{"compound": "Lu2CdS4", "space_group": "Fd-3m", "system": "neutral Cd-on-S antisite, 28-atom cell, from the pure elements", "method": "PBE+D3(BJ)", "remark": "doubtful: it includes the strain energy of another functional's geometry", "formation energy E_f [eV]": 5.0}
{"compound": "MgScGaO4", "space_group": "R3m", "system": "neutral Sc vacancy (VSc), 28-atom cell, μi = μi(pure element)", "method": "LDA", "remark": "doubtful: it includes the strain energy of another functional's geometry", "formation energy E_f [eV]": 14.6}
{"compound": "W2Cr2CN", "space_group": "P4mm", "system": "neutral W vacancy (VW) (next to 4 C and 1 N), 24-atom cell, μi = μi(pure element)", "method": "PBE", "formation energy E_f [eV]": 2.0}
{"compound": "HfTa3C4", "space_group": "Pm-3m", "system": "neutral C vacancy (VC) (next to 2 Hf and 4 Ta), 32-atom cell, μi = μi(pure element)", "method": "PET-OMat-S (machine-learned potential)", "formation energy E_f [eV]": 0.6}
{"compound": "In3Al3P4As2", "space_group": "Cm", "system": "neutral P vacancy (site 3 of 4), 36-atom cell, from the pure elements", "method": "PBEsol", "formation energy E_f [eV]": 2.6}
{"compound": "Mg4S2SeTe", "space_group": "Cmmm", "system": "neutral S vacancy (VS), 32-atom cell, μi = μi(pure element)", "method": "PBEsol", "formation energy E_f [eV]": 4.1}
{"compound": "SnPt2Se6", "space_group": "R-3", "system": "neutral Sn-on-Se antisite, 36-atom cell, from the pure elements", "method": "PET-MAD-S 1.6 (machine-learned potential)", "remark": "doubtful: it includes the strain energy of another functional's geometry", "formation energy E_f [eV]": 0.6}
{"compound": "Mo3S4SeTe", "space_group": "Cm", "system": "neutral interstitial Te (Te_i), 27-atom cell, μi = μi(pure element)", "method": "LDA", "remark": "doubtful: it includes the strain energy of another functional's geometry", "formation energy E_f [eV]": 4.1}
{"compound": "Al3As2Sb", "space_group": "I-4m2", "system": "neutral antisite As on the Sb sublattice (AsSb), 30-atom cell, μi = μi(pure element)", "method": "LDA", "remark": "doubtful: it includes the strain energy of another functional's geometry", "formation energy E_f [eV]": -0.6}
{"compound": "MoW3S8", "space_group": "Imm2", "system": "neutral S vacancy (VS) (site 2 of 4), 24-atom cell, μi = μi(pure element)", "method": "r²SCAN+D3(BJ)-ATM", "remark": "doubtful: it includes the strain energy of another functional's geometry", "formation energy E_f [eV]": 3.4}
{"compound": "BaSrHf2O6", "space_group": "Cmmm", "system": "neutral interstitial Sr (Sr_i), 30-atom cell, μi = μi(pure element)", "method": "PBE", "formation energy E_f [eV]": 6.4}
{"compound": "Pb6Zn2S3Se5", "space_group": "Pm", "system": "neutral antisite Se on the S sublattice (SeS) (next to 3 Zn), 32-atom cell, μi = μi(pure element)", "method": "r2SCAN", "formation energy E_f [eV]": -0.1}
{"compound": "LiSb", "space_group": "P4/mmm", "system": "neutral antisite Sb on the Li sublattice (SbLi), 32-atom host supercell, Li-rich regime", "method": "PBEsol", "remark": "doubtful", "formation energy E_f [eV]": 2.7}
{"compound": "In2GaAs3", "space_group": "P3m1", "system": "neutral Ga-on-In antisite (site 2 of 2), 24-atom cell, from the pure elements", "method": "PBE", "remark": "doubtful: it includes the strain energy of another functional's geometry", "formation energy E_f [eV]": -0.3}
{"compound": "SnGe3Si8", "space_group": "P3m1", "system": "neutral Ge vacancy (site 1 of 3), 36-atom cell, from the pure elements", "method": "LDA", "remark": "doubtful: it includes the strain energy of another functional's geometry", "formation energy E_f [eV]": 3.9}
{"compound": "Mg6As2BiSb", "space_group": "Fmm2", "system": "neutral Mg vacancy (VMg) (10-fold site), 30-atom cell, μi = μi(pure element)", "method": "PBE", "formation energy E_f [eV]": 1.0}
{"compound": "Li2HfWO6", "space_group": "R3", "system": "neutral Hf vacancy (VHf), 40-atom cell, μi = μi(pure element)", "method": "PBE", "formation energy E_f [eV]": 15.8}
{"compound": "Ge3Si3N8", "space_group": "P-6", "system": "neutral Li interstitial (Li_i), 28-atom cell, μi = μi(pure element)", "method": "MACE-MPA-0 (machine-learned potential)", "formation energy E_f [eV]": -0.9}
{"compound": "WTeO6", "space_group": "R-3", "system": "neutral W vacancy (VW), 32-atom supercell, +1% in-plane biaxial strain, (0001)-oriented in the ordered crystal's frame, pure-element reservoirs", "method": "PBE", "formation energy E_f [eV]": 17.3}
{"compound": "B20 CoSi", "system": "neutral Co vacancy (VCo), 32-atom host supercell, Co-rich regime", "method": "LDA", "remark": "doubtful: it includes the strain energy of another functional's geometry", "formation energy E_f [eV]": 1.9}
{"compound": "Ru3RhAl4", "space_group": "Im-3m", "system": "neutral antisite Al on the Rh sublattice (AlRh), 32-atom cell, μi = μi(pure element)", "method": "rSCAN", "remark": "doubtful", "formation energy E_f [eV]": 1.1}
{"compound": "FeSi-type PtAl", "system": "neutral N interstitial (N_i), 32-atom cell, μi = μi(pure element)", "method": "PBE", "formation energy E_f [eV]": 2.7}
{"compound": "MoSSe", "space_group": "Pnma", "system": "neutral S vacancy, 24-atom cell, from the pure elements", "method": "rVV10", "formation energy E_f [eV]": 3.3}
{"compound": "BaSrAl2As2", "space_group": "Pm", "system": "neutral Sr vacancy (VSr), 24-atom cell, μi = μi(pure element)", "method": "PET-MAD-S 1.6 (machine-learned potential)", "formation energy E_f [eV]": 2.7}